Simulation summary

Q: What does PBE+D3(BJ) give for Br3 Cl1 Cu1 Mg1 (space group Cm)?
A: The average DOS within approximately ±0.2 eV of the Fermi level is 0.434 states/eV per atom, the spin polarization around the Fermi energy is -57.89 % and the max. atomic spin moment ms is 0.418 μB.

Task: estimate the DFT-PBEsol result for As1 Be1 Na1(11-20) surface (space group P63/mmc) (5.7-Å-thick slab).
Answer: mean nearest-neighbour distance 2.359 Å, separation of the film's two opposite outermost atomic planes 4.185 Å and shortest interatomic distance 2.058 Å

Task: estimate the PET-OMAD-S+D3(BJ) (machine-learned potential) result for Al2 As1 P1 (space group P-4m2).
Answer: E_mix (ref. AlAs and AlP, both F-43m) 4.395 meV/atom

Measurements on Ga0.5In0.5As (alloy) find a band gap of 0.8 eV (polycrystal, 100 K, direct, n = 5e16 to 2.5e18 cm-3, photoconductivity).
Q: What does hybrid DFT (HSE06) give for As2 Ga1 In1 (space group P3m1) (ε_biaxial = -1.5%, strain plane (0001))?
A: The theoretical max. energy gap near EF is 0.346 eV and the theoretical ε(lowest unoccupied) − ε(highest occupied) is 0.346 eV.

Task: estimate the GLLB-SC result for Cd3 S3 Se1 Zn1 (space group Cm).
Answer: orientationally averaged effective hole mass (harmonic average) 0.415 m0

Task: estimate the PET-MAD-S 1.6+D3(BJ) (machine-learned potential) result for a 2D sheet of bismuth telluride (space group R-3m) (1-layer slab).
Answer: energy of cleavage 0.33 J m⁻²

Task: estimate the DFT-PBEsol result for Al1 Ru1 W1(11-20) surface (space group P3m1) (7.1-Å-thick slab).
Answer: average DOS within approximately ±0.2 eV of the Fermi level 0.835 states/eV per atom

Task: estimate the revTPSS result for In2 Nb1 O6 V1 (space group R-3).
Answer: magnetic moment 0.18 μ_B/atom